Simulation summary

With HSE, we obtain for substitutional Sn on the Si site near the Si₃N₄ surface covered with SiO₂ (d = 1.2 Å from interface 2 into a-SiO₂, first shell 1 N / 3 O) (remark: one site in one model; this method missed its lab check) an isotropic 119Sn hyperfine parameter at the most spin-polarized atom in charge state -1 of -14859.4 MHz.